Crystal, Symmetry, Case, Method, Remark, Result, expt.
silicon carbide, "Cm, No. 8", -, DFT-PBE, doubtful: it includes the strain energy of another functional's geometry, energy of formation 0.0 eV/atom, "SiC (β, cubic, F-43m): formation enthalpy -65.3 kJ/mol (298 K)"
ordered Sn₀.₁₂₅Si₀.₃₇₅Ge₀.₅, "P3m1, No. 156", -, DFT-PBE, doubtful: it includes the strain energy of another functional's geometry, energy of formation 0.1 eV/atom, -
GaTiLa₂O₆, "P4/mmm, No. 123", 15 GPa, DFT-PBEsol, -, change in volume -6.427 %, -
LuGe₂, "Cmmm, No. 65", (100)-plane biaxial strain: +1%, DFT-r2SCAN, -, lattice constant a 3.854 Å; lattice constant b 15.90 Å; lattice constant c 3.983 Å; density 8.716 g/cm³; mean distance to the nearest neighbour 2.737 Å; shortest distance from Ge to its first shell of neighbours 2.515 Å, -